At the PBEsol level, a (11-20)-oriented surface of trigonal LiPtGa [P-3m1, #164] shows a WF of 4.29 eV.

At the r2SCAN level, CuNi8F24 [P1] shows an elastic shear modulus of 42 GPa and a Young's modulus of 102 GPa.

At the r2SCAN level, tetragonal Sr4La4Al6WSiO24 [P4mm, #99] shows a K_0 of 196 GPa.

At the linear response in r²SCAN level, orthorhombic ScC [Pmmn, #59] shows an electron-phonon coupling constant λ (r2SCAN) of 0.56.

According to PBEsol, tetragonal MgCu4As2 [P4_2/mnm, #136] has a total magnetic moment per atom of 0.00 μB per atom.

According to r²SCAN+U, monoclinic W3O8 [P2_1, #4] has a crystallographic density D_x of 6.09 g/cc and an energy relative to competing phases of 94 meV per atom.

At the r2SCAN level, orthorhombic CaNi2CuZn2 [Cmmm, #65] shows a crystallographic density D_x of 6.54 g/cc, an energy relative to competing phases of 6 meV per atom, a cohesion energy of 3.27 eV/atom and a DOS(E_F) of 0.37 per eV per atom.

According to r²SCAN+U, orthorhombic FePdPtTiO6 [Cccm, #66] has a heat of formation of -1.60 eV/atom.

At the HSE06 level, tetragonal Cu2HgTiSe4 [P-42m, #111] shows a computed minimum direct energy gap of 1.93 eV.

According to HSE06, rhombohedral Ca2AsI [R-3m, #166] has a computed band-gap energy of 2.18 eV.

At the r2SCAN level, monoclinic TbCuS2 [P2_1/c, #14] shows a crystallographic density D_x of 6.38 g/cc and an energy relative to competing phases of -20 meV per atom.

At the PBEsol level, tetragonal Zr2ReCN [P4/nmm, #129] shows an elastic shear modulus of 170 GPa and a Young's modulus of 423 GPa.